Computed values

1. CaLaB in #63: r2SCAN meta-GGA E_coh 4.25 eV atom⁻¹, DOS at EF 0.80 per eV per atom, Sommerfeld constant without mass enhancement 5.64 mJ/(mol K²), ρ 3.74 g/cc
2. K₃Np₂O₇ in #5: r2SCAN meta-GGA E_coh 5.41 eV atom⁻¹, ρ 5.81 g/cc
3. Sr2As in I4/mmm: r2SCAN+rVV10 E_coh 3.40 eV atom⁻¹
4. Sr6Ga2Sn in Immm: r2SCAN meta-GGA E_coh 2.62 eV atom⁻¹, DOS at EF 0.50 per eV per atom, Sommerfeld constant without mass enhancement 10.53 mJ/(mol K²), ρ 3.82 g/cc
5. NpNBr in #129: r2SCAN+rVV10 E_coh 5.57 eV atom⁻¹, DOS at EF 0.15 per eV per atom, Sommerfeld constant without mass enhancement 1.08 mJ/(mol K²), ρ 9.14 g/cc
6. LiPuNS in R-3m: r2SCAN meta-GGA E_coh 4.80 eV atom⁻¹, ρ 7.61 g/cc
7. SrNiN in #131: r2SCAN meta-GGA E_coh 4.39 eV atom⁻¹, DOS at EF 0.17 per eV per atom, Sommerfeld constant without mass enhancement 1.17 mJ/(mol K²), ρ 5.34 g/cc
8. K₂NpSnBr₈ in #10: r2SCAN+rVV10 E_coh 3.35 eV atom⁻¹, ρ 4.02 g/cc